Simulation summary

Sr3Tm2UP6 in C2/m by r²SCAN+rVV10 => me* 9.30 mₑ
Ag₅Cl₂F₃ in C2/m, No. 12 by r²SCAN => me* 0.35 mₑ
Cu2ZnO3 in Pmmn by r²SCAN => me* 3.80 mₑ
BiSb₃Te₆ in R-3m, No. 166 by HSE06 with spin–orbit coupling => me* 0.14 mₑ
Fe2RuBr8 in C2/m by r²SCAN+U+rVV10 => me* 6.30 mₑ
BaPrSn₂S₆ in Pmc2₁, No. 26 by r²SCAN => me* 0.32 mₑ
K₆Po₂O in P-3m1, No. 164 by r²SCAN+rVV10 => me* 0.26 mₑ
Ba₃CaMo₂O₉ in C2, No. 5 by r²SCAN+U => me* 2.00 mₑ
LiSrTa2O6F in Imma by r²SCAN => me* 0.85 mₑ
TlMnPuS₃ in P2₁/m, No. 11 by r²SCAN+rVV10 => me* 14.00 mₑ
Rb2Y2Te3Se in P3m1 by r²SCAN+rVV10 => me* 0.54 mₑ
Ba2MnTe2F2 in P-4m2 by r²SCAN+rVV10 => me* 0.88 mₑ
alpha-niobium(IV) oxide in I4₁/a, No. 88 by r²SCAN => me* 3.00 mₑ; vs lab value: electron mass 13 m_e
K₃ErSb₂O₆ in P-3m1, No. 164 by r²SCAN => me* 0.77 mₑ
Sr₃P₃N₇ in P2/c, No. 13 by r²SCAN => me* 1.90 mₑ
C₃H₈ON₂ in P2₁2₁2, No. 18 by r²SCAN+rVV10 => me* 1.10 mₑ
Sr₆Co₃FeO₁₂ in C2, No. 5 by r²SCAN+U => me* 21.00 mₑ
ZrTeSe₄ in C2/m, No. 12 by r²SCAN+rVV10 => me* 0.22 mₑ
Tl2Bi2NpS6 in C2/m by r²SCAN+rVV10 => me* 5.10 mₑ
C₆H₆N₂O₄S in P2₁, No. 4 by r²SCAN+rVV10 => me* 10.00 mₑ
Fr₂RbSbBr₆ in Fm-3m, No. 225 by r²SCAN+rVV10 => me* 0.60 mₑ
TlPb₂PuBr₈ in P2/m, No. 10 by r²SCAN+rVV10 => me* 13.00 mₑ
Ca2Al2SiO7 in P-421m by r²SCAN => me* 0.48 mₑ
C₁₁H₁₁BF₂O₃S in P-1, No. 2 by r²SCAN+rVV10 => me* 4.30 mₑ
ZrTiO4 in P21/c by r²SCAN => me* 1.20 mₑ
Bi2Se3 in C2/m by r²SCAN+rVV10 => me* 0.21 mₑ; vs lab value: Bi2Se3 (R-3m): electron mass 0.16 m_e (density-of-states, from transport, extrapolated to band edge)
C₈H₁₀CdClN₅O₂S₂ in P2₁, No. 4 by r²SCAN+rVV10 => me* 1.80 mₑ
CsLaO₂ in P6₃/mmc, No. 194 by r²SCAN => me* 0.57 mₑ
ZnS2O6·6H2O in P-1 by r²SCAN+rVV10 => me* 0.94 mₑ
sodium manganese trichloride in R-3, No. 148 by r²SCAN+U => me* 9.00 mₑ
Sr₃NiScO₆ in C2/c, No. 15 by r²SCAN+U => me* 4.40 mₑ
Sn₂TeSe₃ in Pm, No. 6 by r²SCAN+rVV10 => me* 0.39 mₑ